Simulation summary

According to PBEsol, TiS(21-30) (#194) has a work function of 3.87 eV. At the r²SCAN level, alpha-ZnCl2 shows a calculated bandgap of 4.73 eV. According to r²SCAN, Lu2Te3(103) (#70) has a surface energy per unit area of 0.41 J/m^2. At the r²SCAN level, CuIn2AsS2 (I-4m2) shows an E_form of -0.53 eV atom⁻¹. According to r²SCAN, Ba2As2O7(001) (#2) has a surface energy per unit area of 0.41 J/m^2. According to r²SCAN, ScRhGe (Pnma) has a D_calc of 7.34 g/cc, an E_hull (compound itself excluded from the hull) of -61 meV per atom, an atomisation energy per atom of 5.50 eV atom⁻¹ and an electronic DOS g(E_F) of 0.34 per eV per atom. At the r2SCAN+U, with HSE06's ε∞ level, ZnMnFe4O8 (F-43m) shows a static ε_r of 15.7. At the AMSET without the carriers' screening of phonons (r2SCAN's bands fitted to HSE06's, with spin-orbit coupling) level, In3AsSe6 (P-1) shows an n-type carrier mobility at 600 K computed with AMSET of 34 cm² V⁻¹ s⁻¹, a maximum n-type power factor at 600 K (AMSET) of 7.1 μW/(cm K²), an n-type Seebeck coefficient S (10¹⁹ cm⁻³, 600 K, AMSET) of -293 μV/K, a peak n-type ZT at 600 K with an assumed lattice thermal conductivity of 0.32, an electron drift mobility along the second-best axis at T = 600 K from AMSET of 34 cm² V⁻¹ s⁻¹ and a polar optical phonon scattering rate of electrons in the pure crystal at 600 K of 145.5 per ps. According to r²SCAN, Ni2GaS3 (Cc) has a net magnetic moment μ of 0.00 μ_B/atom. According to r²SCAN, C15 MgZn2 (Fd-3m) has a net magnetic moment μ of 0.00 μ_B/atom. At the r2SCAN+U level, Bi2NiO6 (#149) shows a bulk modulus B_0 of 141 GPa. According to r²SCAN, Sc4RuAl3 (Im-3m) has a D_calc of 4.07 g/cc, an E_hull (compound itself excluded from the hull) of 29 meV per atom, an atomisation energy per atom of 4.68 eV atom⁻¹ and an electronic DOS g(E_F) of 0.78 per eV per atom.